## silver indium ditelluride (space group P4/mmm)
r²SCAN results
mass density: 7.27 g/cm3
energy relative to competing phases: 144 meV per atom
cohesive energy: 2.68 eV per atom
Fermi-level density of states: 0.45 per eV per atom
measured: AgInTe2 (I-42d): cohesive energy = 2.68 eV per atom (heat of atomization); AgInTe2 (chalcopyrite, I-42d): density = 6.12 g/cm³ (X-ray)

## Rb₄CoH₆ (space group Im3̄m)
r²SCAN results
atomic volume: 24.1 Å³ per atom